Simulation summary

formula	space group	method	mean atomic volume [Å³/atom]
Mn2VGe	Fm-3m	r2SCAN	13.9
Mn3Li2TeO8	C2/c, No. 15	r²SCAN+U	11.3